Computed values

compound, case, theory, remark, result
AlN, "zirconium atom occupying an aluminum lattice site, net spin 0 μB at charge +1 and 1 μB at charge 0", DD-r²SCAN + one-dimensional multiphonon theory with HSE06 coupling, "the carrier changes its orbital on the way; from an extrapolated curve; other routes probably dominate; such values missed their lab check badly, and real capture can be far faster", direct multiphonon capture cross-section at 300 K (electron capture at charge +1) 2.7e-17 cm²
TaHCp adsorbed on N-terminated ε-TaN(10-11), -, rev-vdW-DF2, -, shortest bond from adsorbate Ta to surface N 2.10 Å; shortest bond from adsorbate Ta to surface Ta 2.83 Å; shortest bond from adsorbate H to surface Ta 1.95 Å; longest Ta-C bond length within the adsorbate 2.42 Å; longest C-C bond length within the adsorbate 1.43 Å; Ta-H bond length within the adsorbate 1.90 Å
"shorted PbTiO3-based FeCAP (P4mm phase, (001) orientation) with Pt(001) electrodes", "17 cation planes thick, ending in PbO, fcc Pt strained to fit the film, abrupt single-domain model, with La in place of all the outermost cations at its top interface, at the top electrode", RPBE on r²SCAN+rVV10 geometries, "the same calculation in r2SCAN+rVV10 missed its lab check; carriers spilled into the film in r2SCAN+rVV10, so barriers and fields reflect a pinned band edge, not the interface; a band edge is near the Fermi level in r2SCAN+rVV10, so carriers may spill into the film; includes any change in the interface's bonding", change in the electron barrier on polarization switching (pointing away from the electrode minus toward it) 1.98 eV
amorphous form of InGaZnO4, "O atom (bonded to 1 In and 2 Ga; 3.21 Å from the defect) at interstitial H (charge -1; as H on metal; nearest metals Zn at 1.8 Å, In at 2.0 Å, Ga at 2.8 Å, Ga at 3.1 Å and In at 3.2 Å)", HSE06 on r²SCAN geometries, such values missed their lab check; a learned potential made the glass; usually not the lowest form at this charge, quadrupole coupling C_Q of ¹⁷O 5.60 MHz
"amorphous mixed oxide of indium, gallium and zinc in the atomic proportions 2:1:1", "O atom (bonded to 1 In, 1 Ga and 1 Zn; 3.61 Å from the defect) at an O vacancy (charge +2; the missing O was bonded to 3 In and 1 Zn; nearest metals In at 2.2 Å, In at 2.2 Å, In at 2.4 Å, Zn at 2.9 Å and In at 3.6 Å)", r2SCAN meta-GGA, such values missed their lab check; a learned potential made the glass; includes a lasting rearrangement of the glass, quadrupole coupling C_Q of ¹⁷O 4.60 MHz; field-gradient asymmetry η 0.55
Ir, substitutional palladium, DFT (PBEsol), this method missed its lab check, change in formation energy at a hydrostatic volume change of -1.5% 11 meV; change in formation energy at a hydrostatic volume change of +1.5% -15 meV; change in formation energy at -2% biaxial strain in the (111) plane 0 meV; change in formation energy at +2% biaxial strain in the (111) plane -50 meV; change in formation energy at -1% strain under uniaxial stress along [100] 1 meV; change in formation energy at +1% strain under uniaxial stress along [100] -6 meV
bare Mo(110) substrate, "ordered monolayer of the thiol C6H6S (R-SH → RS* + ½ H2, R = phenyl), 4.09 molecules per nm², 2 per cell", rev-vdW-DF2, this kind of calculation missed its lab check; such tilts were far too large, mean tilt of the tails from the surface normal 9 degrees
α-cristobalite SiO2(101) with 4.9 Q³ silanols/nm², "O atom (in C9H24HfN3O3; bonded to O and C; accepting 2 H bonds from O) of the adsorbed product of the step O-Hf(NEtMe)3* + O3 → O-Hf(NEtMe)2(NMeCHMe-OOOH)* (earlier: Hf(NEtMe)4 binds at O-H and loses NEtMe as HNEtMe), coverage 0.61 per nm²", r²SCAN ΔSCF on r²SCAN+rVV10 geometries, "not checked against measurements; the product may have lower forms; less sure, as electrons probably drifted into a level that the hole pulls down", core-level O 1s binding-energy shift (relative to O bonded to O in gaseous O3) -3.56 eV; final-state (screening) part of the O 1s shift (relative to O bonded to O in gaseous O3) -2.62 eV
AlH(acac) adsorbed on Al-terminated θ-CuAl2(001), acac: acetylacetonate, RPBE//rev-vdW-DF2, the same calculation in rev-vdW-DF2 missed its lab check; the surface itself rearranges, "formation energy (against Al(s), CH4(g), H2O(g) and H2(g)) 4.52 eV"
gaseous As4, name: tetraarsenic, ωB97M-V without VV10//ωB97X-D3(BJ), -, dipole moment 0.00 D
Sb(SiMe3)3 adsorbed on bare Cu(111), "coverage 0.67 per nm², intact", rev-vdW-DF2, -, shortest bond from adsorbate Sb to surface Cu 2.92 Å
two-atom system of uncharged Si and I in free space, "lowest electronic state found, classical scattering by the repulsive part of the potential, by centre-of-mass energy", scalar-relativistic LDA, not checked against measurements, momentum-transfer cross section (at 100 eV) 4.32 Å²; momentum-transfer cross section (at 300 eV) 2.50 Å²; momentum-transfer cross section (at 1000 eV) 1.27 Å²; momentum-transfer cross section (at 3000 eV) 0.600 Å²